DFT results

| compound | symmetry | theory | remark | energy of mixing from AlB5As6 and InB5As6 in the Pm structure [meV/atom] |
|---|---|---|---|---|
| AlInB10As12 | Cm | GGA-PBE | doubtful: it includes the strain energy of another functional's geometry | 1.699 |